Computed values

harmonic transition-state theory on optB88-vdW//rev-vdW-DF2 run on O₂_ads → 2 O_ads on Rh(111) (CH₂CHCH₂ precoverage = 2.0 nm⁻²), 1.01 nm² cell (remark: the same calculation in rev-vdW-DF2 missed its lab check on clean surfaces' barriers; any barrier to entering the layer is left out) finished: log10(reaction probability per collision from the gas) at 300 °C, site blocking by the layer ignored = 0.0
transition-state theory on optB88-vdW//r2SCAN+rVV10 run on bare (110) face of tungsten, reaction WCl5 → WCl4* + Cl* at a full inhibitor layer of bis(dimethylamino)dimethylsilane (bound by SiMe2(NMe2)2 → SiC4H12N* + C2H6N*; 1.3 per nm²), 1.48 nm² cell, gas at 10 Pa (remark: not checked against measurements; from a constrained structure, not a true saddle; the rate leaves out the wait in a deeper state, so may be far too fast; the top may be a constrained point on the way into the layer; with estimated vibrations) finished: log10 of the reverse rate constant in s⁻¹ at 400 °C = -3.4, lg of the reactive collision probability at the surface at 400 °C = 0.0
HSE06 on r2SCAN geometries run on non-crystalline In–Ga–Zn oxide with [In]:[Ga]:[Zn] = 2:1:1, O atom (bonded to 3 In and 1 Ga; 2.56 Å from the defect) at an O vacancy (charge 0; the missing O was bonded to 2 In, 1 Ga and 1 Zn; nearest metals Zn at 1.4 Å, In at 2.3 Å, In at 2.4 Å, Ga at 2.4 Å and Zn at 3.5 Å) (remark: such values missed their lab check; a learned potential made the glass; it may ionize in a larger cell) finished: ¹⁷O C_Q = 4.02 MHz
rev-vdW-DF2//r2SCAN+rVV10 run on fluorinated β-Ga₂O₃(010) with 11.6 F/nm², reaction Ga(OCH3)2* + F* + CH3OH(g) → Ga(OCH3)3* + HF(g) at a top Ga atom (originally bonded to 3 F and 2 O), 1.37 nm² cell (remark: not checked against measurements; a state may be metastable; the surface is metastable, as it has a lower form) finished: ΔE_uptake of the ligand = 0.10 eV
RPBE//r2SCAN+rVV10 run on (0001) LaF₃, reaction La(CH3)2* + F* + CH4(g) → La(CH3)3* + HF(g) at a top La atom (originally bonded to 9 F), 1.33 nm² cell (remark: not checked against measurements) finished: ΔE_uptake of the ligand = 3.52 eV
HSE06 run on interstitial O in amorphous InGaZnO4 of low density (4.75 g/cm³), at a site where it rests at charge 0 as a peroxide ion, with O bonded to Ga at 1.91 Å, In at 2.21 Å, and O bonded to Zn at 2.06 Å, In at 2.22 Å (remark: a learned potential made the glass; not checked against measurements, and a related check on crystals missed; a single hole may be bound too weakly; one site in one model; a lower form of another sort isn't counted) finished: effective electron–electron correlation energy U = -0.43 eV
ωB97M-V//r2SCAN+rVV10 run on clean GaN(10-10) surface, reaction Al(CH3)3(g) → Al(CH3)2* + CH3* (dissociative adsorption; Al(CH3)2 goes to the N atom and CH3 to the Ga atom) at two top atoms that surface each other across a trough (bare Ga and bare N), 1.32 nm² cell (remark: r2SCAN+rVV10 missed its lab check on barriers) finished: E_a from the adsorbed state = 0.15 eV, transition-state energy relative to the separated reactants = -2.08 eV, reverse activation energy = 0.43 eV
HSE06-D3(BJ)//r2SCAN+rVV10 with a CCSD(T) cluster correction run on Cl/Si(001)-(2×1) surface, reaction GeCl2(g) + Cl* → GeCl3* (insertion in a surface bond) at a surface Ge atom next to Si, 2.36 nm² cell (remark: not checked against measurements) finished: E(pre-reaction complex) − E(surface) − E(gas-phase reactant) = -0.40 eV, E_rxn of the product vs. separated reactants = -0.77 eV
transition-state theory on rev-vdW-DF2//r2SCAN+rVV10 run on a-SiO₂ with a surface OH coverage of 4.1 per nm², bis(acetylacetonato)dicarbonylruthenium adsorbed on a full inhibitor layer of acetic acid (bound by AcOH + OH* → C2H3O2* + H2O; 3.4 per nm²), 1.45 nm² cell (remark: not checked against measurements; crowded by its periodic images; one patch of a glass that a learned potential made; the slab has a lower form; with estimated vibrations) finished: molecular desorption activation energy from the local Arrhenius slope at 250 °C = 0.78 eV, decadic logarithm of the molecular desorption rate constant in s⁻¹ at 150 °C = 9.3, decadic logarithm of the molecular desorption rate constant in s⁻¹ at 250 °C = 11.2, decadic logarithm of the molecular desorption rate constant in s⁻¹ at 350 °C = 12.4
r2SCAN run on amorphous In-Ga-Zn oxide (In:Ga:Zn = 1:3:6), O atom (bonded to 1 Ga and 2 Zn; 3.55 Å from the defect) at an O vacancy (charge +2; the missing O was bonded to 1 Ga and 2 Zn; nearest metals Ga at 1.8 Å, Zn at 2.6 Å, Zn at 3.0 Å, Zn at 3.3 Å and Zn at 3.5 Å) (remark: not checked against measurements; a learned potential made the glass; includes a lasting rearrangement of the glass; without the cell's charged background, about 0.2 eV higher per unit of positive charge; with the core hole its sign may differ) finished: initial-state O 1s core-level binding energy shift relative to the O average in the defect-free film = -0.34 eV, initial-state ΔBE(O 1s) vs. the same atom without the defect = 0.09 eV
detailed balance with unit sticking on r2SCAN+rVV10//rev-vdW-DF2 run on H₂O adsorbed on the Al/Ir-terminated IrAl(110) surface (remark: the same calculation in rev-vdW-DF2 missed its lab check on binding energies) finished: base-10 logarithm of the desorption rate constant in s⁻¹ at 200 °C = 8.7, base-10 logarithm of the desorption rate constant in s⁻¹ at 300 °C = 9.7, base-10 logarithm of the desorption rate constant in s⁻¹ at 400 °C = 10.5
r2SCAN+rVV10 run on a free-standing (100) film of 5 cation layers cut from rutile (P42/mnm) GeO2, bare (remark: not checked against measurements; the k-mesh can miss a band edge) finished: E_vac − E_VBM averaged over both surfaces = 8.80 eV, EA (average of both surfaces) = 5.95 eV, calculated energy band gap (counting any surface states) = 2.84 eV